How well do first-principles methods describe cubic CaVO3?

Lattice constant a. Calculations give 3.78 Å with DFT-r2SCAN, 3.755 Å with DFT-PBEsol and 3.804 Å with DFT-PBE. In the lab it is 3.76 Å (cubic perovskite).